Calculated properties

* (10-10) Al<sub>3</sub>FeZr<sub>3</sub>Si<sub>2</sub> surface [P-62m], 5.7 Å slab: r2SCAN+rVV10 density of states within about 0.2 eV of the Fermi level 0.562 states/eV per atom
* Pt<sub>2</sub>CoO<sub>6</sub>, (10-10)-oriented film, about 13 Å thick, orientation given in the ordered crystal's axes, with sulfur in place of the outermost oxygen: HSE06 density of states within about 0.2 eV of the Fermi level 0.207 states/eV per atom, spin polarisation near the Fermi level -99.95 %, largest spin moment on one atom 3.105 μB
* (10-10) In<sub>2</sub>La<sub>3</sub>Ge surface [P-3m1], 18.6 Å slab: PBEsol density of states within about 0.2 eV of the Fermi level 0.769 states/eV per atom
* (110) Cu<sub>5</sub>Mo surface [P4/mmm], 5.4 Å slab: r2SCAN (remark: doubtful) density of states within about 0.2 eV of the Fermi level 0.667 states/eV per atom
* CaScPt2Ga2 [P-3m1], (11-20) surface, 4.4 Å film: HSE06 density of states within about 0.2 eV of the Fermi level 0.581 states/eV per atom
* LaSc2Al3 [P4/mmm], (110) surface, 12.2 Å film: PBEsol density of states within about 0.2 eV of the Fermi level 0.634 states/eV per atom
* MgZrZn2 [Fm-3m]: AM05 density of states within about 0.2 eV of the Fermi level 0.320 states/eV per atom, mean Fermi velocity 5.443 10⁵ m/s
* V5Si3 [I4/mcm], (101) surface, 10.4 Å film: HSE06 density of states within about 0.2 eV of the Fermi level 0.404 states/eV per atom
* (100) Ru<sub>2</sub>YbGe<sub>2</sub> surface [I4/mmm], 4.2 Å slab: r2SCAN (remark: doubtful: the average over energy may be far from the value at the Fermi level itself, and can even change the other way) density of states within about 0.2 eV of the Fermi level 2.003 states/eV per atom
* (100) TiWSiGe<sub>3</sub> surface [C2], 8.4 Å slab: MGGAC density of states within about 0.2 eV of the Fermi level 0.422 states/eV per atom
* (100) Mo<sub>5</sub>W<sub>7</sub> surface [C2/m], 20.0 Å slab: HSE12s density of states within about 0.2 eV of the Fermi level 0.440 states/eV per atom
* CuSc<sub>2</sub>Ge<sub>2</sub> [C2/m]: HSE06 density of states within about 0.2 eV of the Fermi level 0.464 states/eV per atom
* Ag<sub>6</sub>Sr<sub>2</sub>Ba [P6/mmm]: PBEsol density of states within about 0.2 eV of the Fermi level 0.351 states/eV per atom, shear modulus (Hill average) 18.01 GPa, Young's modulus (Hill average) 47.28 GPa, elastic constant C11 85.33 GPa, elastic constant C12 52.34 GPa, elastic constant C13 26.71 GPa
* (010) Pt<sub>2</sub>TiZrSi<sub>2</sub> surface [Pmc2<sub>1</sub>], 14.9 Å slab: PBEsol density of states within about 0.2 eV of the Fermi level 0.593 states/eV per atom
* (100) SnNi<sub>3</sub> surface [I4/mmm], 7.5 Å slab: r2SCAN density of states within about 0.2 eV of the Fermi level 1.163 states/eV per atom
* Zn<sub>6</sub>CuZr<sub>2</sub> [P-3m1]: HSEsol+SOC density of states within about 0.2 eV of the Fermi level 0.437 states/eV per atom
* FeSi-type AlPt: optB86b-vdW density of states within about 0.2 eV of the Fermi level 0.218 states/eV per atom
* (101) AuMgBa surface [P4/nmm], 11.9 Å slab: HSE06 density of states within about 0.2 eV of the Fermi level 0.682 states/eV per atom
* NbTe<sub>5</sub> [Cmcm], two-dimensional crystal, number of layers: 2: r2SCAN+SOC density of states within about 0.2 eV of the Fermi level 0.422 states/eV per atom
* (010) SnGaAg<sub>2</sub>Sr surface [Imm2], 6.7 Å slab: PBEsol (remark: doubtful) density of states within about 0.2 eV of the Fermi level 0.420 states/eV per atom
* Ir3Si2 [P-3m1], (11-20) surface, 6.0 Å film: LDA density of states within about 0.2 eV of the Fermi level 0.618 states/eV per atom
* Ga<sub>2</sub>In<sub>2</sub>PSb<sub>3</sub> [R-3m]: r2SCAN density of states within about 0.2 eV of the Fermi level 0.450 states/eV per atom
* Pd<sub>2</sub>HfSr [P4/mmm]: BLYP density of states within about 0.2 eV of the Fermi level 0.614 states/eV per atom, mean Fermi velocity 4.352 10⁵ m/s
* (11-20) Co<sub>2</sub>RuLa surface [R3m], 8.3 Å slab: AM05 density of states within about 0.2 eV of the Fermi level 1.550 states/eV per atom, spin polarisation near the Fermi level -38.10 %, largest spin moment on one atom 1.531 μB
* (010) TiZrN<sub>2</sub> surface [C2/m], 4.7 Å slab: r2SCAN density of states within about 0.2 eV of the Fermi level 0.548 states/eV per atom
* (100) NiCo<sub>5</sub>Ir surface [I4mm], 3.8 Å slab: r2SCAN density of states within about 0.2 eV of the Fermi level 0.907 states/eV per atom, spin polarisation near the Fermi level -59.22 %, largest spin moment on one atom 2.132 μB
* SnNiSc [F-43m]: HSE06 density of states within about 0.2 eV of the Fermi level 0.732 states/eV per atom, mean Fermi velocity 4.294 10⁵ m/s
* (11-20) GaHf<sub>4</sub>AsN<sub>2</sub> surface [P-6m2], 4.9 Å slab: HSE06 density of states within about 0.2 eV of the Fermi level 0.354 states/eV per atom
* (100) GaIn<sub>2</sub>Te<sub>3</sub> surface [C2/m], 19.2 Å slab: r2SCAN density of states within about 0.2 eV of the Fermi level 0.382 states/eV per atom
* IrB [Cmcm]: PBEsol density of states within about 0.2 eV of the Fermi level 0.117 states/eV per atom
* (10-10) SnAuGd surface [P6<sub>3</sub>mc], 12.1 Å slab: HSE06 density of states within about 0.2 eV of the Fermi level 0.347 states/eV per atom, spin polarisation near the Fermi level 20.23 %, largest spin moment on one atom 7.212 μB
* Al<sub>2</sub>CoTi, (11-20)-oriented film, about 8 Å thick, orientation given in the ordered crystal's axes, with copper in place of the outermost aluminum: r2SCAN (remark: doubtful: the run may have ended in a false, metastable or unconverged electronic or spin state) density of states within about 0.2 eV of the Fermi level 0.676 states/eV per atom, spin polarisation near the Fermi level -5.26 %, largest spin moment on one atom 1.791 μB